First-principles data

When bulk GaAs (F-43m) in which 1.56% of the gallium sites are occupied by hafnium (impurity density 3.4×10²⁰ cm⁻³) (periodic charge-neutral doping, pristine r2SCAN lattice constants, SOC not included) is calculated with DFT (r2SCAN) (remark: not checked against measurements; dopant states pin the Fermi level, so the carrier count is an estimate), the band centre of the minority-spin Hf d states in the conduction band above the VBM is 1.76 eV, the minimum energy of the minority-spin Hf d band within the conduction band, measured from the valence-band edge is 1.59 eV, the upper edge of the minority-spin hafnium d level in the conduction band above the valence-band maximum is 1.91 eV, the filling of the minority-spin CB level with Hf d character is 0.0 % and the Hf-projected weight of the minority-spin Hf d level within the conduction band is 45 %.